Simulation summary

crystal  space group  method  harmonic mean of the directional hole effective masses [mₑ]  Hill-averaged shear modulus G_H [GPa]  Hill-averaged Young's modulus [GPa]  C11 [GPa]  C12 [GPa]
NaLiV2S4  P-3m1  rVV10  1.106  53.11  129.8  165.8  46.90